Calculated properties

r2SCAN+rVV10 gives SrLaTcN4 in P21 a density of 5.28 g/cm³, an energy above competing phases of -39 meV/atom and a cohesive energy of 5.58 eV/atom.
r2SCANh predicts that Rb2TiTeO6 in R3 has a calculated least direct gap of 3.70 eV, a density of 4.65 g/cm³ and an energy above competing phases of 11 meV/atom.
r2SCAN+D4 gives BiCdO2Br in Cmcm a magnetic moment of 0.0 μB/atom.
DFT (r2SCAN) gives SrNi2Sb2 in I4/mmm a density of 7.00 g/cm³, an energy above competing phases of 7 meV/atom, a cohesive energy of 3.80 eV/atom and a states at Fermi level of 0.46 per eV per atom.
r2SCAN+rVV10 predicts that K2BaPt2Te4 in Immm has a density of 6.45 g/cm³, an energy above competing phases of 114 meV/atom and a cohesive energy of 3.88 eV/atom.
DFT (PBE) predicts that LaFe3P in P4/nmm has a largest atomic moment of 2.53 μB, a magnetisation of 0.00 T, a size of the spin polarisation at Fermi level of 0.0 % and a lead of parallel spins over the best other order of -1.2 meV per magnetic atom.
r2SCAN+rVV10 gives Cs3Rb2Ca2Cl9 in Cmc21 (non-spin-polarized) a calculated least direct gap of 5.24 eV.
HSE06, on the structure from r2SCAN gives SrBe2N2 in I4/mcm an electronic permittivity in HSE06 of 4.49.